Calculated properties

At the SevenNet-l3i5 (machine-learned potential) level, NiRh5 (P4/mmm) shows a lowest ω_opt(Γ) (< 0 if imaginary) of 81.67 1/cm.